{"compound": "gaseous RhF2", "system": "name: rhodium difluoride", "method": "ωB97M-V without VV10//ωB97X-D3(BJ)", "remark": "not checked against measurements", "mean static electronic polarizability volume α′ [Å3]": 4.50}
{"compound": "amorphous Ga2O3", "system": "O atom (bonded to 3 Ga; 3.97 Å from the defect) at interstitial H (charge -1; as a hydroxyl; nearest metals Ga at 2.4 Å, Ga at 2.7 Å, Ga at 3.6 Å, Ga at 3.7 Å and Ga at 3.7 Å)", "method": "HSE06 on r2SCAN geometries", "remark": "such values missed their lab check; a learned potential made the glass; metals trap two of the electrons, and in HSE06 such forms are almost never as stable as charge +1", "C_Q(¹⁷O) [MHz]": 5.23}
{"compound": "MeNH2 adsorbed on bare α-Al2O3(0001)", "system": "intact molecule, surface coverage 0.73 nm^-2", "method": "r2SCAN+rVV10", "min. d(N–Al), adsorbate N to surface Al [Å]": 1.96, "largest Δd(C-N) on adsorption [Å]": 0.024, "largest Δd(C-H) on adsorption [Å]": -0.010, "largest Δd(N-H) on adsorption [Å]": 0.005}
{"compound": "otherwise H-covered Si(110)", "system": "band of the Si-H stretch of SiH bonded to three Si (one mode per cell) at the reacting site after the step NH3(g) → NH2* + H* (at two bonded surface atoms (bare Si and bare Si)), 1.3 nm² cell", "method": "DFT-PBEsol", "remark": "not checked against measurements; the product may have lower forms; rough, from few k-points", "integrated IR absorption intensity per cell, summed over both in-plane polarisations [km/mol]": 72}
{"compound": "TiSi", "space_group": "Pnma", "system": "free-standing 0.18 nm thick (010) film, 1 atomic layer", "method": "RPBE on rescaled r2SCAN geometries", "remark": "partly reconstructed from the ideal cut; functionals differ widely on its moments", "smeared DOS at EF (Fermi level inside the gap) [states/(eV atom)]": 0.0816}
{"compound": "the transition state in the aqueous cleavage of the Sn-O bond of Sn(OH)3-OSn(OH)3 (a cluster model of SnO2) by acid hydrolysis with H3O⁺", "system": "1 further explicit water, etchant at 1 mol/L, hydrolysis; at this point: Sn-O breaks", "method": "ωB97M-V/SMD//B3LYP-D4", "Wiberg bond index of the Sn–O bond to the leaving group": 0.04, "central Sn atomic charge (IAO) [e]": 2.02, "net atomic charge of the leaving O from IAO population analysis [e]": -0.89}
{"compound": "oxygen vacancy in 1:4:1 amorphous In-Ga-Zn oxide (In:Ga:Zn cation ratio)", "system": "sample #8, 174 atoms", "method": "HSE06 (relaxed in HSE06) + transition-state theory with r2SCAN prefactors", "remark": "a learned potential made the glass; not checked against measurements", "Ea of defect diffusion in charge state +2, 100–400 °C [eV]": 1.29, "log10 of the diffusion prefactor in cm²/s (charge +2, 100 to 400 °C)": -1.1}
{"compound": "reaction Pt(C₂H₄)(CO)₃⁺(g) → Pt(CO)₃(g) + C₂H₄⁺(g)", "method": "ωB97M-V//ωB97X-D3(BJ)", "remark": "not checked against measurements", "E_diss at 0 K [eV]": 2.87}
{"compound": "Cl_i in a-In-Ga-O (In:Ga = 1:2)", "system": "at a site where it rests at charge -1 as a chloride ion, with Cl bonded to Ga at 2.46 Å, Ga at 2.47 Å, In at 2.88 Å, Fermi level at the conduction band minimum, against ½Cl2", "method": "HSE06 (relaxed in HSE06)", "remark": "a learned potential made the glass; not checked against measurements; one site in one model; includes a lasting rearrangement of the glass", "E_form, charge state -1 [eV]": -0.76}
{"compound": "beta-trisilicon tetranitride", "space_group": "No. 176", "system": "Bi atom occupying a Si lattice site, M_tot = 0 μ_B at q = +1, M_tot = 1 μ_B at q = 0", "method": "DD-r2SCAN + one-dimensional multiphonon theory with HSE06 coupling", "remark": "one charge is never the lowest (negative U); such values missed their lab check badly, and real capture can be far faster", "hole capture cross section by direct multiphonon emission at room temperature for the defect in charge state 0 [cm²]": 3.7e-22}
{"compound": "gas-phase dissociative ionization e⁻ + SiH3(nBu) → SiH2(nBu) + H⁺ + 2 e⁻", "method": "CCSD(T)//ωB97X-D3(BJ)", "remark": "not checked against measurements", "thermochemical threshold Eth(0 K) [eV]": 17.55}
{"compound": "perovskite-type SrHfO₃ co-doped on the O sublattice with 1 N and 1 F per 8 formula units", "system": "most stable configuration found, fully relaxed, P1 symmetry, pseudocubic a ≤ b ≤ c, clamped single-domain values at 0 K", "method": "r2SCAN+rVV10 with PBEsol's Born charges and ε∞", "remark": "this method missed its lab check", "static relative permittivity εr (lowest principal value)": 24.4, "second-largest eigenvalue of the total (electronic + ionic) dielectric tensor": 26.5, "static dielectric constant εs (largest principal component)": 29.2}
{"compound": "amorphous In-Zn oxide (In:Zn = 5:1)", "system": "O atom (bonded to 2 In and 2 Zn; 3.30 Å from the defect) at an O vacancy holding one H (charge +1; as H on metal; the missing O was bonded to 4 In and 1 Zn; nearest metals Zn at 1.9 Å, In at 2.4 Å, In at 2.6 Å, In at 2.8 Å and In at 2.8 Å)", "method": "LAK on r2SCAN geometries", "remark": "such values missed their lab check; a learned potential made the glass", "C_Q(¹⁷O) [MHz]": -1.92}
{"compound": "Ir(111) with a terrace O coverage of 1.0 nm⁻²", "system": "etch step *IrO2 + *O → IrO3(g) (the Ir is an adatom, and takes O from the terrace), in-plane supercell area: 1.02 nm2", "method": "r2SCAN+rVV10", "remark": "not checked against measurements; a higher saddle may lie on the way; the open-shell product is less sure", "overall activation energy with desorption included, taken as the largest climb from any state to a later one [eV]": 4.15}
{"compound": "stack of nitrided GeO2 on Ge(001)", "system": "interface no. 2", "method": "TASK", "remark": "one small model of the interface; the same calculation in HSE06 missed its lab check", "valence band discontinuity, Ev(Ge) − Ev(amorphous GeO₂) [eV]": 2.94, "conduction band offset (CBO) of amorphous GeO₂ relative to Ge, positive if the amorphous GeO₂ CBM is higher [eV]": 1.56}
{"compound": "Mo/1T-SnS₂ monolayer (single adatom)", "method": "HSE06//r2SCAN+rVV10", "remark": "the same calculation in r2SCAN+rVV10 missed its lab check on barriers; functionals disagree on its spin", "adatom migration barrier for hopping in the most favourable direction [eV]": 1.820}
{"compound": "bond scission of adsorbed CHC(O)CH₂O that gives CH₂C(CH)O* and O* on copper (111)", "method": "harmonic transition-state theory on rev-vdW-DF2", "remark": "this method missed its lab check on barriers", "log10 of the rate constant of the forward reaction in s⁻¹ at 200 °C": 2.3, "log10 of the rate constant of the forward reaction in s⁻¹ at 300 °C": 4.2, "log10 of the rate constant of the forward reaction in s⁻¹ at 400 °C": 5.6, "log₁₀(k_−1/s⁻¹), reverse step, per site with θ = 1 for each reacting adsorbate, T = 300 °C": 8.2}
{"compound": "the gas-phase ion-pair formation e⁻ + AlMe2(OiPr) → AlMe(OiPr)⁺ + CH3⁻ + e⁻", "method": "CCSD(T)//ωB97X-D3(BJ)", "remark": "not checked against measurements", "thermochemical threshold Eth(0 K) [eV]": 9.75}
{"compound": "[Zn(H₂O)₆]²⁺ + C₂H₂O₂S²⁻ = [Zn(C₂H₂O₂S)(H₂O)₄] + 2 H₂O (aqueous)", "system": "ligand, in any protonation state: thioglycolate", "method": "PBE0-D3(BJ)/SMD//B3LYP-D4 with no outer waters", "remark": "the same calculation in ωB97M-V/SMD missed its lab check; the method's mean absolute error on like measurements is 8.8 log units", "log₁₀ K_bind (25 °C)": 23.8}
{"compound": "thermal ALD of Mo on Mo(110) from Mo(acac)3, then AlH3(N(CH3)3)", "system": "doses: 10 Pa for 2 s then 100 Pa for 10 s, with 5 s purges, acac: acetylacetonate", "method": "a mean-field microkinetic model on rev-vdW-DF2 (worse than guessing on published processes)", "remark": "this model missed its lab check; the precursor already loosens a ligand as it lands; the model has no sink for the precursor's carbon, so any that stays limits growth; the cycles deposit an excess of the co-reactant's metal, with solid Al2O3 favoured; the co-reactant alone keeps depositing its own metal", "net Mo growth per cycle at 100 °C [atoms/nm²]": 0.00, "net Mo growth per cycle at 200 °C [atoms/nm²]": 0.00, "net Mo growth per cycle at 300 °C [atoms/nm²]": 0.00, "net Mo growth per cycle at 400 °C [atoms/nm²]": 0.00}
{"compound": "surface of dried amorphous SiO₂, with exposed Si atoms under strain and 1.4 free OH per square nanometre", "system": "S atom (bonded to H and C, and to Si of the surface) of intact adsorbed MeSH, adsorbed at a surface density of 0.69 × 10¹⁴ per cm²", "method": "PBEsol ΔSCF on r2SCAN+rVV10 geometries", "remark": "its lab check passed, but had no case like this; one small patch, and a learned potential made the glass; the surface is metastable, as it has a lower form", "S 2p3/2 XPS binding energy referred to the vacuum level of the surface before adsorption and calibrated to a single measured peak [eV]": 171.13}
{"compound": "sinoite (disilicon dinitride oxide)", "system": "Al–vacancy complex (Al(Si)–V(O)), charge 0, spin 1/2, about C1 symmetry, nucleus: Al with 3 N at 1.79 to 1.80 Å, part of the defect, 3.14 Å from the atom with the most spin", "method": "DFT-HSE06", "remark": "this charge is never the stable one", "aluminum-27 nuclear quadrupole coupling eQV_zz/h [MHz]": 21.2, "quadrupolar asymmetry parameter ηQ": 0.15, "∫(ρ↑ − ρ↓) dV over the atom's Voronoi cell [electrons]": 0.202, "atomic s spin population ρs (PAW sphere) [electrons]": 0.008, "p-orbital spin population in the atom's PAW sphere [electrons]": 0.025, "Nd↑ − Nd↓ in the atom's PAW sphere [electrons]": 0.009}
{"compound": "gaseous tetramethoxotitanium (Ti(OMe)4)", "system": "C atom (bonded to 3 H and O; one of 4 alike), molecule in isolation", "method": "RPBE ΔSCF on r2SCAN+rVV10 geometries", "carbon 1s ionisation energy referred to the vacuum level and calibrated against one measured line [eV]": 291.83, "XPS chemical shift of C 1s vs. C bonded to 4 H in CH₄(g) [eV]": 0.99}
{"compound": "fcc Cu(111) substrate with a thin melt-and-quench Cu₂O coating", "system": "layer coverage 41 nm⁻², mean over 2 configurations, surface supercell area 89 Å²", "method": "DFT-r2SCAN", "remark": "not checked against measurements; a learned potential made the layer", "k∥-conserving fraction of electron reflection": 0.38, "electron interband reflection coefficient": 0.00}